{"formula": "Pt15IrSe16", "sg": "Fmmm", "xc": "DFT-HSE06", "calculated band gap Eg [eV]": 0.91}
{"formula": "La7Y24InO48", "sg": "R-3", "xc": "DFT-HSE06", "calculated band gap Eg [eV]": 5.20}
{"formula": "monoclinic magnesium indium ruthenium fluoride Mg8In7RuF40", "sg": "C2", "xc": "DFT-HSE06", "calculated band gap Eg [eV]": 2.81}
{"formula": "monoclinic mercury cadmium niobium telluride Hg7Cd24NbTe32", "sg": "Cm", "xc": "DFT-HSE06", "calculated band gap Eg [eV]": 0.00}
{"formula": "orthorhombic Ge2 Si2 Ti5", "sg": "Pnma", "case": "no spin", "xc": "DFT-r2SCAN", "calculated band gap Eg [eV]": 0.00}
{"formula": "tetragonal B2 Co1 Fe4 P1", "sg": "I4/mcm", "xc": "DFT-r2SCAN", "calculated band gap Eg [eV]": 0.00}
{"formula": "kesterite Cu2ZnGeTe4", "xc": "DFT-HSE06", "calculated band gap Eg [eV]": 0.54}
{"formula": "tetragonal magnesium mercury sulfide MgHg4S5", "sg": "I-4m2", "xc": "DFT-HSE06", "calculated band gap Eg [eV]": 0.96}